Calculated properties

At the derived from r2SCAN and from AFQMC on cohesion (with the RPA's size correction) level, CaAg2S2 (P-3m1, no. 164) shows a cohesive energy density (CED) by auxiliary-field QMC of 0.1786 eV/Å³.
According to derived from r2SCAN and from AFQMC on cohesion (with the RPA's size correction), CaZn2P2 (P-3m1, no. 164) has a cohesive energy density (CED) by auxiliary-field QMC of 0.1605 eV/Å³.
At the derived from r2SCAN and from AFQMC on cohesion (with the RPA's size correction) level, chalcopyrite ZnGeP2 (I-42d) shows a cohesive energy density (CED) by auxiliary-field QMC of 0.1698 eV/Å³.
According to derived from r2SCAN and from AFQMC on cohesion (with the RPA's size correction), Al2SiTe (I-42d, no. 122) has a cohesive energy density (CED) by auxiliary-field QMC of 0.1435 eV/Å³.
According to derived from r2SCAN and from AFQMC on cohesion (with the RPA's size correction), BeCdSi2P4 (I-4, no. 82) has a cohesive energy density (CED) by auxiliary-field QMC of 0.2045 eV/Å³.
According to derived from r2SCAN and from AFQMC on cohesion (with the RPA's size correction), ZnAlBS4 (I-4, no. 82) has a cohesive energy density (CED) by auxiliary-field QMC of 0.226 eV/Å³.
At the derived from r2SCAN and from AFQMC on cohesion (with the RPA's size correction) level, Ag2AlBO4 (I-4, no. 82) shows a cohesive energy density (CED) by auxiliary-field QMC of 0.4774 eV/Å³.
At the derived from r2SCAN and from AFQMC on cohesion (with the RPA's size correction) level, zircon-type ScPO4 (I41/amd, no. 141) shows a cohesive energy density (CED) by auxiliary-field QMC of 0.5987 eV/Å³.
At the derived from r2SCAN and from AFQMC on cohesion (with the RPA's size correction) level, chalcopyrite MgSiP2 (I-42d) shows a cohesive energy density (CED) by auxiliary-field QMC of 0.1853 eV/Å³.
At the derived from r2SCAN and from AFQMC on cohesion (with the RPA's size correction) level, MgZnS2 (P-4m2, no. 115) shows a cohesive energy density (CED) by auxiliary-field QMC of 0.169 eV/Å³.
At the derived from r2SCAN and from AFQMC on cohesion (with the RPA's size correction) level, LiAlGeS4 (I-4, no. 82) shows a cohesive energy density (CED) by auxiliary-field QMC of 0.1862 eV/Å³.
According to derived from r2SCAN and from AFQMC on cohesion (with the RPA's size correction), LiCaMgSiN3 (C2/m) has a cohesive energy density (CED) by auxiliary-field QMC of 0.4034 eV/Å³.
At the derived from r2SCAN and from AFQMC on cohesion (with the RPA's size correction) level, K4ZnP2 (R-3m, no. 166) shows a cohesive energy density (CED) by auxiliary-field QMC of 0.0628 eV/Å³.
At the derived from r2SCAN and from AFQMC on cohesion (with the RPA's size correction) level, SrAg2Se2 (P-3m1, no. 164) shows a cohesive energy density (CED) by auxiliary-field QMC of 0.141 eV/Å³.
According to derived from r2SCAN and from AFQMC on cohesion (with the RPA's size correction), BeGeP2 (I-42d, no. 122) has a cohesive energy density (CED) by auxiliary-field QMC of 0.2293 eV/Å³.